First-principles data

PBEsol gives Pb substituting for Li in NaLiAg2Cl4 [Pmm2] (1 in 4) a lattice constant a of 4.006 Å, a lattice constant b of 5.446 Å, a lattice constant c of 7.567 Å, a mean distance from the doped site to its 6 nearest neighbours of 2.971 Å and a change in volume per atom of 3.864 %.
PBE+D3(BJ) gives the (101̄0) facet of ordered Mg₀.₅Zn₀.₅O [R3̄m, #166] (t_film = 3.5 Å) an electron affinity of 4.07 eV.